Calculated properties

We ran r²SCAN on ZrCrAl in Imma and found that its mean sphere-integrated spin moment per Cr atom is 3.05 Bohr magnetons. We ran r²SCAN on Pd6AgAu5 in P2/m and found that its Drude plasma energy ħΩ_p is 5.91 eV, its Fermi velocity vF (rms) is 6.91 ×10⁵ m/s, its resistivity–mean free path product (ρλ) is 10.8 ×10⁻¹⁶ Ω m², its lowest Drude plasma frequency is 5.57 eV, its largest principal plasma frequency is 6.28 eV and its resistivity scaling figure of merit ρλ for the best axis is 9.27 ×10⁻¹⁶ Ω m².